First-principles data

amorphous mixed oxide of indium, gallium and zinc in the atomic proportions 1:3:2, Ga atom (neighbours O at 1.83, 1.85 and 1.90 Å; nearest metal Ga at 3.10 Å; 1.89 Å from the defect) with the most spin in its sphere at an O vacancy (charge +1; the missing O was bonded to 3 Ga; nearest metals Ga at 1.9 Å, Ga at 1.9 Å, Ga at 2.1 Å, Ga at 3.5 Å and Ga at 3.6 Å) / r2SCAN (remark: a learned potential made the glass; this form is never the stable one in HSE06) / s contribution to the local spin moment in the PAW sphere 0.150 electrons / p contribution to the atom's net spin in its projector augmented-wave (PAW) sphere 0.126 electrons / d-projected spin population within the atomic PAW sphere 0.000 electrons
clean RuAl(110), surface Ru atom (bonded to 6 Al and 4 Ru, and to Cl of the adsorbate; level with the adsorbate-free surface's top heavy atom; one of 2 alike) beside reacted InCl3 (split into ClIn (on Ru) and 2 × Cl (on Al and Ru)), areal coverage of 1.00 per square nanometer / r2SCAN on r2SCAN+rVV10 geometries (remark: other products may be lower) / ground-state Bader charge of Ru -1.60 e / Bader atomic charge q(Ru) in the core-hole final state, hole charge counted -1.46 e
an isolated pair of neutral Sc and Co atoms, lowest electronic state found, relative to the separate atoms / scalar-relativistic Hartree-Fock (remark: not checked against measurements) / energy relative to the separated atoms at R = 0.2 Å 10576.3 eV / energy relative to the separated atoms at R = 0.25 Å 6497.3 eV / energy relative to the separated atoms at R = 0.3 Å 4160.1 eV / energy relative to the separated atoms at R = 0.35 Å 2792.6 eV / energy relative to the separated atoms at R = 0.4 Å 1963.5 eV / energy relative to the separated atoms at R = 0.45 Å 1434.3 eV
clean NiSi(010) slab (Miller indices referred to the Pnma cell with b shortest), Zn atom (in C2H5Zn; bonded to C, and to 2 Si and 2 Ni of the surface) of reacted ZnEt2 (split into C2H5Zn (on Ni and Si) and C2H5 (on Si)), areal coverage of 0.44 per square nanometer / r2SCAN ΔSCF on r2SCAN+rVV10 geometries (remark: its lab check passed, but had no case like this; the thin slab distorts; the surface is metastable, as it has a lower form; its calibration, in a metal, may not carry over; other products may be lower) / BE(Zn 2p3/2) relative to the Fermi edge with single-line experimental calibration 1021.23 eV
gaseous c-C4H2F4, name: 3,3,4,4-tetrafluorocyclobutene / ωB97X-D3(BJ) / shortest C–C bond distance 1.335 Å / length of the longest carbon–carbon bond 1.568 Å / r(C–H) 1.082 Å / r(C–F) 1.351 Å
H interstitial in amorphous In-Ga-Zn-O (In:Ga:Zn = 3:1:1), sample #5 (168 atoms), Fermi level at the CBM, relative to ½H$_2$ / r2SCAN (remark: a learned potential made the glass; the activation energy is too high, to judge by measurements) / formation plus migration energy for long-range diffusion, from the lowest-energy site, charge state +1 -0.03 eV
α-quartz SiO$_2$ [P3$_2$21], defect pair of a C dopant on a Si site and the O vacancy, charge-state-specific ground-state geometry / r2SCAN (remark: depends on the cell's size; one charge would lose its carrier to a band; not checked against measurements) / pressure coefficient of the energy separation from the VBM up to the (-1/-2) level 89 meV/GPa / rate of change with pressure of E$_C$ − E$_T$ for the (-1/-2) level 4 meV/GPa
gaseous Pd(hfac)2, name: bis(hexafluoroacetylacetonato)palladium / binary-encounter-Bethe (BEB) theory on Hartree-Fock orbitals with an ωB97M-V threshold (remark: not checked against measurements; Hartree-Fock's electronic state may differ from DFT's) / Maxwellian-averaged ionization rate coefficient at an electron temperature of 2 eV 2.1e-16 m³/s / Maxwellian-averaged ionization rate coefficient at an electron temperature of 3 eV 2.1e-15 m³/s / Maxwellian-averaged ionization rate coefficient at an electron temperature of 5 eV 1.8e-14 m³/s / Maxwellian-averaged ionization rate coefficient at an electron temperature of 10 eV 1.3e-13 m³/s
HfIr$_3$B$_4$ [P6$_3$/m], crystal structure from r2SCAN / HSE06 / ρ₀λ product along a (constant mean free path approximation) 30.4 ×10⁻¹⁶ Ω m² / product of bulk resistivity and electron mean free path for current along c, with constant mean free path 12.6 ×10⁻¹⁶ Ω m² / resistivity-mean free path product ρλ in the constant-λ approximation (from the orientationally averaged conductivity) 20.7 ×10⁻¹⁶ Ω m²
gas-phase reaction BMe2Br → BMe2 + Br / a collision-limit estimate on r2SCAN-D4//PBE0-D3(BJ) (remark: not checked against measurements) / upper limit of log10 k∞ (k∞ in s⁻¹) at 200 °C -30.7 / upper limit of log10 k∞ (k∞ in s⁻¹) at 300 °C -22.4 / upper limit of log10 k∞ (k∞ in s⁻¹) at 400 °C -16.5
amorphous In-Zn oxide (In:Zn = 1:3), O atom (bonded to 2 In and 2 Zn; 3.57 Å from the defect) at an O vacancy (charge +2; the missing O was bonded to 1 In and 4 Zn; nearest metals Zn at 2.0 Å, Zn at 2.0 Å, In at 2.3 Å, Zn at 2.8 Å and Zn at 2.9 Å) / HSE06 on r2SCAN geometries (remark: such values missed their lab check; a learned potential made the glass) / C_Q(¹⁷O) -1.63 MHz
gas-phase dissociation TeH(OEt) → TeH + OEt / CCSD(T)//ωB97X-D3(BJ) (remark: not checked against measurements; a structure keeps a stray imaginary mode) / 0 K bond dissociation energy 2.09 eV
gas-phase dissociative ionization e⁻ + GeEt2 → GeEt⁺ + C2H5 + 2 e⁻ / ωB97M-V//ωB97X-D3(BJ) (remark: not checked against measurements) / 0 K thermochemical limit for the reaction 9.28 eV
clean TiN(100), reaction Mo(MeCp)(CO)2(NO) → O* + C8H7MoNO2* (Mo(MeCp)(CO)2(NO) = dicarbonyl(methylcyclopentadienyl)(nitrosyl)molybdenum) at a full inhibitor layer of acetic acid (bound by AcOH → C2H3O2* + ½ H2; 5.6 per nm²), less one molecule per cell,, 1.78 nm² of surface per supercell / optB88-vdW//r2SCAN+rVV10 (remark: not checked against measurements; its electronic state is in doubt) / reaction barrier from the adsorbed state 0.48 eV / final-state energy with products adsorbed, relative to reactants at infinite separation -2.56 eV
intrinsic stacking fault on (111) in a random diamond-cubic Ge0.833Sn0.167 alloy, no segregation / r2SCAN (remark: this method missed its lab check) / stacking fault energy 69.8 mJ/m²
the reaction SiH2* → SiH* + H* on Si-terminated C49-TiSi2(021) (axes a < c < b) / optB88-vdW//rev-vdW-DF2 (remark: the same calculation in rev-vdW-DF2 missed its lab check) / activation energy from the adsorbed reactant 0.29 eV
bare NiAl(110), C atom (in C2H3O; bonded to 3 H and C) of reacted acetic acid (split into C2H3O (on Al and Ni) and OH (on Al and Ni)), coverage 1.08 per nm² / r2SCAN ΔSCF on r2SCAN+rVV10 geometries (remark: not checked against measurements; other products may be lower) / C 1s CLS (reference: C bonded to 3 H and C in AcOH gas, adsorbate-free surface WF added) -1.91 eV / initial-state part of the C 1s XPS chemical shift relative to carbon with 3 H and one C as bonded neighbors in AcOH vapor (work function of the surface before adsorption added) 0.61 eV / final-state contribution ΔE$_{final}$ to the C 1s BE shift from C bonded to 3 H and C in gaseous AcOH (vacuum-referenced by adding the adsorbate-free surface's work function) -2.52 eV
Mo(CH$_3$NCH$_2$) adsorbate on Mo(110) / rev-vdW-DF2 / net atoms-in-molecules (AIM) charge of the adsorbate -0.60 e / work function change upon adsorption at one adsorbate per 1.12 nm² -0.76 eV / highest harmonic vibrational frequency of the adsorbate 3011 cm-1
reaction Mo(N(CH3)2)* → Mo* + N(CH3)2* on Si-terminated hexagonal MoSi2(10-11) / RPBE//rev-vdW-DF2 (remark: the saddle has no imaginary mode on a rigid slab) / activation energy from the adsorbed reactant 1.03 eV
O⁻ production by DEA to gas-phase NiO$_2$ with NiO as the neutral fragment / r2SCAN-D4//ωB97X-D3(BJ) (remark: not checked against measurements; a ground state's spin is unsure) / 0 K thermochemical limit for the reaction 1.70 eV
rutile TiO$_2$(110) fluorinated to 5.2 bridging and 5.2 terminal F atoms nm⁻², surface F atom (bonded to 2 Ti; 0.6 Å below the surface's top heavy atom; one of 6 alike) / PBEsol ΔSCF on r2SCAN+rVV10 geometries (remark: its lab check passed, but had no case like this; one of several forms of this termination; the surface is metastable, as it has a lower form) / binding energy E$_b$ of the fluorine 1s level with respect to the vacuum level on a scale anchored to one measured peak 692.08 eV
amorphous InGaZnO4 of low density (5.24 g/cm³), Ga atom (neighbours O at 1.83, 1.85 and 1.93 Å; H at 1.57 Å; nearest metal Ga at 2.99 Å; 1.57 Å from the defect) at an O vacancy holding two H (charge 0; as two H on metals; the missing O was bonded to 2 Ga and 1 Zn; nearest metals Zn at 1.7 Å, Ga at 2.0 Å, Ga at 2.7 Å, Zn at 2.8 Å and Zn at 3.5 Å) / r2SCAN (remark: not checked against measurements; a learned potential made the glass; includes a lasting rearrangement of the glass; with the core hole its sign may differ) / Ga 1s BE shift (initial state only) vs. mean Ga BE of the defect-free film 0.36 eV / initial-state contribution to the Ga 1s binding energy shift, referenced to the same atom with no defect present 0.29 eV
free-standing HfO$_2$(111) (cubic P-43m parent phase, thickness of 5 cation layers), at -1.5% biaxial strain, bare, held to its symmetry / r2SCAN+rVV10 (remark: not checked against measurements) / σ$_{11}$ for bulk material strained to match the film (axis 1 along the 7.05 Å in-plane cell edge, tension positive) -4.00 GPa / normal stress in the film plane at 90° to the 7.05 Å cell edge for bulk material under identical strain (compression negative) -4.01 GPa / σ$_{12}$ magnitude for bulk material strained to match the film (axis 1 along the 7.05 Å cell edge, axis 2 in-plane) 0.02 GPa
W_6/ML-WSe$_2$ (ML = monolayer), putative global minimum, unreacted with the surface / r2SCAN+rVV10 (remark: this method missed its lab check; rests on an intact structure that is metastable against reacting with the surface) / −E$_{form}$ per atom of the adsorbed cluster, relative to isolated adatoms (positive = stable) 3.63 eV / adatom detachment energy (one atom, final state an isolated adatom) 5.24 eV / fragmentation energy, N → 4 + 2 atoms, both fragments adsorbed 6.82 eV